CH3N(C)CHCH2 adsorbed on Al/Co-terminated CoAl(110); rev-vdW-DF2; smallest bond length between C of the adsorbate and Co of the surface: 1.85 Å; smallest bond length between C of the adsorbate and Al of the surface: 2.43 Å; max. C-N bond length (adsorbate): 1.47 Å; d_C–C of the adsorbed species: 1.34 Å
CH3CH2CO/Co(0001); rev-vdW-DF2; smallest bond length between C of the adsorbate and Co of the surface: 1.87 Å; smallest bond length between O of the adsorbate and Co of the surface: 2.00 Å; adsorbate C–H bond length: 1.10 Å; maximum C–C bond distance in the adsorbate: 1.54 Å; adsorbate C–O bond length: 1.32 Å
SiCl2CH2CHCH2* on Co/Si-terminated CoSi(100); rev-vdW-DF2; smallest bond length between C of the adsorbate and Co of the surface: 2.02 Å; smallest bond length between Si of the adsorbate and Co of the surface: 2.23 Å; maximum C–C bond distance in the adsorbate: 1.52 Å; adsorbate C–Si bond length: 1.91 Å; max. Si-Cl bond length (adsorbate): 2.12 Å
HCO* on Si-terminated CoSi2(111); rev-vdW-DF2; smallest bond length between C of the adsorbate and Co of the surface: 1.86 Å; smallest bond length between C of the adsorbate and Si of the surface: 2.37 Å; smallest bond length between O of the adsorbate and Si of the surface: 1.80 Å; adsorbate C–H bond length: 1.11 Å; adsorbate C–O bond length: 1.32 Å